DFT results

MoS4TaTl2 in #187 by rev-vdW-DF2 -> mass density 7.74 g/cc, energy above the convex hull of competing phases 35 meV/atom, N(E_F) 0.25 per eV per atom